compound; space group; system; functional; volume per atom [A^3/atom]
Mg2Al2S3Te2; P-3m1; at 3 GPa; r2SCAN+D4; 22.4